Ta2ReSi (P42/nbc)
functional: DFT-r2SCAN
total magnetic moment per atom: 0.00 μ_B/atom

AuRuO2 (P-421m)
functional: DFT-r2SCAN
total magnetic moment per atom: 0.00 μ_B/atom

CuCrTiO4 (P4122)
functional: r2SCAN+U
total magnetic moment per atom: 0.00 μ_B/atom

Sc4MnRuIn2 (P4/mmm)
functional: DFT-r2SCAN
total magnetic moment per atom: 0.00 μ_B/atom

Y2TiAl (Pmma)
functional: DFT-r2SCAN
total magnetic moment per atom: 0.00 μ_B/atom

Ti6MnSn2 (P-62m)
functional: DFT-r2SCAN
total magnetic moment per atom: 0.00 μ_B/atom

Co4PdS5 (P42/mmc)
functional: DFT-r2SCAN
total magnetic moment per atom: 0.00 μ_B/atom

C2N2S (Pbca)
functional: HSE06+D3
total magnetic moment per atom: 0.00 μ_B/atom

Sc2Sn (Pnma)
functional: DFT-r2SCAN
total magnetic moment per atom: 0.63 μ_B/atom

Mg3Nb6O11 (P-3m1)
functional: DFT-r2SCAN
total magnetic moment per atom: 0.00 μ_B/atom

Zn4MnFe3O8 (P1)
functional: r2SCAN+U
remark: the magnetic order is undecided
total magnetic moment per atom: 0.00 μ_B/atom

MoSiC2 (R3m)
functional: DFT-r2SCAN
total magnetic moment per atom: 0.00 μ_B/atom